{"compound": "reaction RhF5* → RhF4* + F* on Si-terminated MnP-type RhSi(011) (axes b < a < c) precovered with 7.6 F per nm²", "system": "slab area 1.58 × 10⁻¹⁴ cm² per cell", "method": "rev-vdW-DF2", "remark": "this method missed its lab check on clean surfaces' barriers; the surface itself rearranges; the layer rearranges into a higher form than its reference, and a lower one may exist; the search may have missed a lower arrangement of the layer; the clean surface's value is doubtful", "change in transition-state energy from the clean surface, with both energies relative to the gas [eV]": 2.84}
{"compound": "hydrogen-terminated germanium (111) with one Ge-H bond per top-layer atom", "system": "etch step (*Ge)GeHCl2 + HF(g) + H2O(g) → *GeH + GeHCl2F(g) + H2O(g) (HF breaking the last Ge-Ge back bond, with H2O as the proton's relay), simulation box with 1.25 nm² in-plane area", "method": "HSE06-D3(BJ)//r2SCAN+rVV10 with a ωB97M-V cluster correction", "remark": "r2SCAN+rVV10 missed its lab check on barriers; a lower path may exist", "ΔE‡ relative to the adsorbed reactants [eV]": 2.11, "ΔETS vs. isolated reactants [eV]": 1.37, "E(TS) − E(adsorbed products) [eV]": 1.59, "overall activation barrier including desorption (largest uphill energy difference from any state to a later one) [eV]": 2.11}
{"compound": "cubic BAs", "space_group": "F-43m", "system": "Hf migration by the interstitial mechanism, path: the lowest for long-range travel, charge 0", "method": "hybrid DFT (HSE06)", "remark": "not checked against measurements", "activation energy for migration [eV]": 2.27, "activation volume for migration (positive when the barrier increases with pressure) [Å^3]": 7.2, "strain derivative of the migration barrier for biaxial strain in the (001) plane (tensile positive), minimum over orientations [meV/%]": -162, "dE_m/dε for in-plane biaxial strain, (001) plane (ε > 0 in tension, max. over orientations) [meV/%]": 3, "lower limit over orientations of the slope of hopping barrier versus tensile strain, uniaxial loading along [110] [meV/%]": -139, "upper limit over orientations of the slope of hopping barrier versus tensile strain, uniaxial loading along [110] [meV/%]": 36}
{"compound": "elementary step CH₃OH* → CH₃O* + H* on Rh(211) precovered with 1.7 cyclopentadienyl groups per nm²", "system": "slab area 1.78 × 10⁻¹⁴ cm² per cell", "method": "rev-vdW-DF2", "remark": "this method missed its lab check on clean surfaces' barriers; the search may have missed a lower arrangement of the layer; the clean surface's cell may differ in width", "change in transition-state energy from the clean surface, with both energies relative to the gas [eV]": 0.16}
{"compound": "a-InGaZnO (In:Ga:Zn = 1:3:6)", "system": "O atom (bonded to 1 Ga and 3 Zn; to 1 Ga and 2 Zn without the defect; 2.61 Å from the defect) at an O vacancy (charge +2; the missing O was bonded to 1 In and 3 Zn; nearest metals Zn at 2.2 Å, Zn at 2.2 Å, Zn at 2.3 Å, In at 2.4 Å and Zn at 3.0 Å)", "method": "HSE06 on r2SCAN geometries", "remark": "such values missed their lab check; a learned potential made the glass; includes a lasting rearrangement of the glass; the sign means little, as η is near 1", "nuclear quadrupole coupling constant C_Q of ¹⁷O [MHz]": -3.99}
{"compound": "amorphous SiO2 with 4.1 F per nm²", "system": "ligand transfer F* + Ga(CH3)3 → CH3* + GaF(CH3)2, which hands CH3 to a top Si atom (originally bonded to 3 O and 1 F), 1.45 nm² cell", "method": "r2SCAN+rVV10", "remark": "one patch of a glass that a learned potential made; the surface is metastable, as it has a lower form", "interatomic C-Si distance in the activated complex (bond made by the reaction) [Å]": 2.10, "interatomic Ga-F distance in the activated complex (bond made by the reaction) [Å]": 2.01, "Ga-C separation at the saddle point (bond broken in the reaction) [Å]": 2.27, "F-Si separation at the saddle point (bond broken in the reaction) [Å]": 1.71, "lower limit of the imaginary vibrational frequency at the transition state [cm-1]": 66}
{"compound": "baddeleyite (O₂Zr)", "system": "nearest-neighbor Nb_{Zr}–N_{O} pair, charge +1, spin 1/2, on the O site with 3 Zr at a mean 2.09 Å, about C1 symmetry, nucleus: Nb with 6 O at 1.91 to 2.23 Å and 1 N at 2.02 Å, part of the defect, 2.02 Å from the atom with the most spin", "method": "hybrid DFT (HSE06)", "remark": "not checked against measurements; this charge is never the stable one; the sign means little, as η is near 1", "CQ(⁹³Nb) [MHz]": 55.2, "quadrupole asymmetry parameter": 0.95}
{"compound": "decomposition of HCOOH* into CHOH* and O* over Ir(111) with MeCp preadsorbed at 1.9 × 10¹⁴ cm⁻²", "system": "slab area 1.61 × 10⁻¹⁴ cm² per cell", "method": "rev-vdW-DF2", "oxygen-carbon distance in the activated complex (bond being broken) [Å]": 2.06, "magnitude of the TS imaginary frequency with the slab atoms held fixed [cm-1]": 332, "q_ads(TS), net Bader charge [e]": -0.65, "ΔZPE‡ (forward) [eV]": -0.03}
{"compound": "Ta₂AlC (tantalum aluminum carbide)", "space_group": "P6₃/mmc, #194", "system": "vacancy-mediated Os diffusion, substitutional on the Al site, paired with V_Al", "method": "RPBE on r2SCAN geometries", "remark": "the same calculation in r2SCAN missed its lab check", "activation energy of diffusion at a fixed vacancy concentration [eV]": 1.05}
{"compound": "monoclinic HfO₂", "space_group": "P2₁/c, #14", "system": "Niᵢ center, spin state with total moment 1 μB for defect charge -1 and 0 μB for defect charge -2", "method": "hybrid DFT (HSE06)", "remark": "one charge is never the lowest (negative U); a lower electronic state was found; one vibration describes it poorly; such values missed their lab check", "Huang–Rhys factor on the q = -1 potential energy surface, starting from the q = -2 structure": 54, "ħΩ (charge -1, -1/-2 configuration coordinate) [meV]": 29, "Huang–Rhys factor on the q = -2 potential energy surface, starting from the q = -1 structure": 48, "ħΩ (charge -2, -1/-2 configuration coordinate) [meV]": 23}
{"compound": "GaN (gallium nitride)", "system": "nearest-neighbor Nᵢ–Hᵢ pair, spin state with total moment 0 μB for defect charge +2 and 1 μB for defect charge +1", "method": "DFT (r2SCAN)", "remark": "a lower electronic state was found; the pair isn't bound at some charges; one charge would lose its carrier to a band; such values missed their lab check", "luminescence band width at 0 K for capture of an electron by the defect with charge +2 [eV]": 0.47}
{"compound": "N-vacancy defect near the interface between Al₂O₃ and Al₀.₂₅Ga₀.₇₅N(0001)", "system": "interface 2: N-polar Al₀.₂₅Ga₀.₇₅N(0001̄) against Al₂O₃, site 6.1 Å into Al₀.₂₅Ga₀.₇₅N with 1 Al and 3 Ga neighbours", "method": "hybrid DFT (HSE06)", "remark": "one site in one model; a metastable level; this method missed its lab check", "trap energy ET − EV for the +2/+1 transition, with respect to the a-Al₂O₃ valence band [eV]": 1.64, "Ec − E(+2/+1), amorphous Al₂O₃ [eV]": 3.79}
{"compound": "complex of Ga(C₂H₅)₃ with atomic fluorine that precedes the gas-phase abstraction yielding Ga(C₂H₄)(C₂H₅)₂ and HF", "system": "S = 1/2", "method": "PW6B95-D3(BJ)//ωB97X-D3(BJ)", "remark": "not checked against measurements", "enthalpy minus the summed enthalpies of the isolated reactants, all at 298 K [kJ mol⁻¹]": -315.9}
{"compound": "polar orthorhombic (Pca21) ZrO₂ with La on 12.5% of the cation sites and W on 6.25% of the cation sites", "system": "0 GPa, Zr₂₆La₄W₂O₆₄ quasirandom supercell, single configuration", "method": "r2SCAN+rVV10", "mean static relative permittivity at constant strain": 29.6, "ε11^S (static, a = long axis)": 23.1, "ε22(0), electronic plus ionic, at fixed strain": 32.9, "static relative permittivity εr along the polar c-axis at constant strain": 32.7}
{"compound": "the reaction TiF4(g) + 7/2 SiCl4(g) + 15/2 H2(g) → TiSi2(s) + SiHF3(g) + 1/2 SiF2(g) + 14 HCl(g)", "method": "optB88-vdW//rev-vdW-DF2", "remark": "this method missed its lab check, putting depositions too far uphill", "reaction energy without zero-point or thermal corrections [eV]": 11.03, "Gibbs reaction energy at 200 °C, all gases at 1 bar each [eV]": 8.20, "Gibbs reaction energy at 300 °C, all gases at 1 bar each [eV]": 7.61, "Gibbs reaction energy at 400 °C, all gases at 1 bar each [eV]": 7.01}
{"compound": "a-InGaZnO (In:Ga:Zn = 1:1:2)", "system": "O atom (bonded to 1 Ga and 2 Zn; 2.87 Å from the defect) at an O vacancy (charge +2; the missing O was bonded to 1 Ga and 3 Zn; nearest metals Zn at 1.7 Å, Zn at 2.4 Å, Ga at 2.4 Å, Zn at 3.0 Å and Ga at 3.3 Å)", "method": "DFT (r2SCAN)", "remark": "not checked against measurements; a learned potential made the glass; includes a lasting rearrangement of the glass; without the cell's charged background, about 0.2 eV higher per unit of positive charge; with the core hole its sign may differ", "O 1s binding energy shift without final-state effects, relative to the O average in the defect-free film [eV]": -0.13, "initial-state O 1s core-level binding energy shift relative to the same atom in the defect-free structure [eV]": 0.16}
{"compound": "Si₃Ge (P-4m2) doped with selenium to 7.5×10²⁰ cm⁻³ (6.25% of the germanium sites)", "system": "chemically ordered alloy, periodic neutral impurities, r2SCAN lattice of the undoped host, spin-orbit coupling neglected", "method": "LAK on r2SCAN geometries", "remark": "not checked against measurements; its carriers are neither clearly free nor bound", "computed average in-gap impurity band energy relative to the VBM [eV]": 0.98, "computed lower edge of the impurity band (IB) in the bandgap relative to EV [eV]": 0.64, "computed upper edge of the dopant-induced band in the gap with respect to the valence-band maximum [eV]": 1.18, "electron occupancy of the impurity band in the bandgap [%]": 97, "fraction of the in-gap impurity band localized on Se [%]": 13, "in-gap IB weight on the NN atoms of Se [%]": 36}
{"compound": "amorphous Ga-Zn oxide (Ga:Zn = 1:2)", "system": "Zn atom (bonded to 4 O; 3.96 Å from the defect) at an O vacancy with one H 3.8 Å away (charge -1; as H on metal; the missing O was bonded to 2 Ga and 1 Zn; the metals nearest to the vacant site are Zn at 1.7 Å, Ga at 1.8 Å, Zn at 2.1 Å, Zn at 2.4 Å and Zn at 2.8 Å)", "method": "HSE06 on r2SCAN geometries", "remark": "such values missed their lab check; a learned potential made the glass; metals trap two of the electrons, and in HSE06 such forms are almost never as stable as charge +1", "⁶⁷Zn NQCC (C_Q) [MHz]": 16.2}
{"compound": "AlAs (aluminum arsenide)", "space_group": "F4̄3m, #216", "system": "lattice As atom given an initial recoil energy, PKA bonded to 4 Al, 144-atom supercell, T = 0 K, recoil about 3° off [100] and 52° from the direction to a bonded neighbor, impact parameter 1.9 Å with the Al atom 4.3 Å ahead, single trajectory at a PKA energy of 13.1 eV", "method": "PBEsol on r2SCAN geometries", "remark": "not checked against measurements", "max. PE over trajectory frames (perfect lattice taken as zero) [eV]": 10.03}
{"compound": "HCN adsorbed on the Si-terminated NbSi₂(101̄2) surface precovered with 3.9 Si atoms/nm²", "system": "slab area 1.53 × 10⁻¹⁴ cm² per cell", "method": "r2SCAN+rVV10//rev-vdW-DF2", "remark": "the same calculation in rev-vdW-DF2 missed its lab check on clean surfaces; the search may have missed a lower arrangement of the layer; the clean surface was searched harder than the layer", "adsorption energy relative to that on the clean surface (positive = destabilized) [eV]": 0.61}
{"compound": "mono-H-terminated diamond(100)-(2×1) with one H per dimer atom", "system": "etch step (*C)2(*CH)CH + H2O(g) → (*C)(*CH)CH(OH) + *CH (H2O breaking the C-C back bond), simulation box with 1.01 nm² in-plane area", "method": "r2SCAN+rVV10", "length of the newly formed C–O bond in the product [Å]": 1.43, "length of the newly formed C–H bond in the product [Å]": 1.05}
{"compound": "hydroxyl-terminated β-Ga₂O₃(010), 5.8 terminal OH and 5.8 bridging OH per nm²", "system": "reaction O-In(acac)2* + H2O → O-In(OH)(acac)* + Hacac (co-reactant's ligand exchange; following O-H* + In(acac)3 → O-In(acac)2* + Hacac; the grafted In is bonded to one O and two OH of the surface), slab model with a 1.37 nm² lateral cell", "method": "ωB97M-V//r2SCAN+rVV10", "remark": "r2SCAN+rVV10 missed its lab check on barriers; a higher saddle may lie on the way; a lower path may exist; the barrier may be largely the molecule's release from another site; the reference surface relaxed to a lower form", "activation barrier, largest rise from a minimum to a saddle [eV]": 1.76, "energy of the transition state above the separated reactants [eV]": 0.83, "reverse activation energy from an intermediate [eV]": 0.44}
{"compound": "gaseous SiEt2Cl2", "system": "name: dichlorodiethylsilane", "method": "binary-encounter-Bethe (BEB) theory on G0W0 levels//ωB97X-D3(BJ)", "remark": "not checked against measurements", "energy of the electron-impact ionisation cross-section maximum [eV]": 70}
{"compound": "Si", "system": "nearest-neighbor Crᵢ–Au_{Si} pair, charge -1, spin 2, about Cs symmetry, nucleus: Si with 4 Si at 2.32 to 2.44 Å and 1 Cr at 2.49 Å, 2.49 Å from the atom with the most spin, mean of 2 alike", "method": "hybrid DFT (HSE06)", "remark": "sensitive to the k-mesh", "net unpaired spin inside the atomic Voronoi polyhedron [electrons]": 0.094, "s-orbital spin population in the atom's PAW sphere [electrons]": -0.004, "integrated p spin density inside the atomic PAW sphere [electrons]": 0.017, "integrated d spin density inside the atomic PAW sphere [electrons]": 0.009}